Computed values

At the r2SCAN+U level, Bi2NiO4 (space group P4/ncc) shows a crystal density of 8.78 g/cc and a signed distance to the hull of all other phases (positive above) of 72 meV per atom.